First-principles data

[optB88-vdW//rev-vdW-DF2] HI* dissociation to H* and I* on δ-Ni2Si(100) with Ni termination (indexed with b < a < c) (remark: not checked against measurements): ΔE of reaction with adsorbates at infinite separation = -1.43 eV
[rev-vdW-DF2] reaction of adsorbed HI with adsorbed Br to give adsorbed HBr and adsorbed I on Mo(110) pre-covered with 6.2 Br atoms per nm², in-plane cell area 1.12 nm² (remark: not checked against measurements): ΔE of reaction with adsorbates at infinite separation = 0.01 eV
[r2SCAN+rVV10//rev-vdW-DF2] reaction W(CH3C(CH2)(CH3)N)((CH3)3CN)(N(CH3)2)2* → W((CH3)3CN)(N(CH3)2)2* + CH3C(CH2)(CH3)N* on W(110) (remark: this method puts whole depositions too far uphill): ΔE of reaction with adsorbates at infinite separation = -1.61 eV
[optB88-vdW//rev-vdW-DF2] *CH3N → *CH2N + *H on the Hf/N-terminated HfN(100) facet (remark: not checked against measurements; the program warned about an electronic state): ΔE of reaction with adsorbates at infinite separation = 0.04 eV
[r2SCAN+rVV10] otherwise clean Si(001) surface in its 2×1 reconstruction under −3.0% in-plane strain, reaction PH2* → PH* + H* (decomposition of an adsorbed fragment; the group's H moves to a surface Si atom that is two bonds from its site, and its P atom bonds to a surface Si atom that is two bonds from its site) at the two atoms of one dimer (Si-PH2 and Si-H), A = 2.22 nm² per surface cell (remark: not checked against measurements; a bare dimer is flat rather than buckled in some state): reaction energy = -0.41 eV, E_rxn to the product, at the best site located = -0.74 eV
[rev-vdW-DF2] the reaction Mo(NH2)(Cp)* → MoCp(NH)* + H* on Mo/N-terminated β-Mo2N(001) (remark: this method puts whole depositions too far uphill): ΔE of reaction with adsorbates at infinite separation = -0.32 eV
[RPBE//rev-vdW-DF2] Cl atom transfer from adsorbed SiCl2CH3 to the Si-terminated (112) surface of tetragonal MoSi2, leaving SiClCH3* (remark: not checked against measurements): ΔE of reaction with adsorbates at infinite separation = -0.10 eV
[RPBE//rev-vdW-DF2] the reaction BH* → B* + H* on Rh(211) (remark: not checked against measurements): ΔE of reaction with adsorbates at infinite separation = -0.27 eV
[optB88-vdW//r2SCAN+rVV10] amorphous Al2O3 surface bearing 7.2 OH groups per nm², reaction OH* + FC6H4NH2 → C6H5FN* + H2O, A = 1.11 nm² per cell (remark: not checked against measurements; one patch of a glass that a learned potential made; the slab has a lower form): ΔE, separated reactants → adsorbed products = -0.44 eV, ΔE, separated reactants → separated products = 0.06 eV, E(separated products) − E(separated reactants), with the surface annealed = -0.13 eV, by-product desorption energy = 0.49 eV
[optB88-vdW//r2SCAN+rVV10] Ru(0001) with 1 ML of H in fcc hollow sites, reaction Ru(EtCp)2 → C14H17Ru* + H* (by C-H scission; Ru(EtCp)2 = bis(ethylcyclopentadienyl)ruthenium), A = 1.01 nm² per cell (remark: not checked against measurements): ΔE, separated reactants → adsorbed products = 0.69 eV
[r2SCAN+rVV10//rev-vdW-DF2] SiH2SiH2* dissociation to 2 SiH2* on the Si termination of NiSi2(111) (remark: not checked against measurements): ΔE of reaction with adsorbates at infinite separation = 0.40 eV
[ωB97M-V//r2SCAN+rVV10] amorphous SiO2 surface bearing 4.1 OH groups per nm², reaction OH* + Hhfac → hfac* + H2O (Hhfac = hexafluoroacetylacetone (enol)), A = 1.45 nm² per cell (remark: not checked against measurements; one patch of a glass that a learned potential made; the slab has a lower form): ΔE, separated reactants → adsorbed products = -0.47 eV, ΔE, separated reactants → separated products = -0.12 eV, by-product desorption energy = 0.35 eV